| Crystal | Case | Functional | Net Bader charge on the adsorbate [e] | Work function change on adsorption [eV] | Highest harmonic wavenumber of the adsorbate [cm-1] |
|---|---|---|---|---|---|
| CH₃CH₂OH adsorbed on CH₂CHCH₂-precovered Rh(111) with 3.0 CH₂CHCH₂ per nm² | 1.01 nm² of surface per periodic cell | rev-vdW-DF2 | -0.08 | 0.19 | 3289 |
| HCO on Br-precovered Mo(110) (6.2 Br/nm²) | 1.12 nm² of surface per periodic cell | rev-vdW-DF2 | -1.18 | 0.00 | 2932 |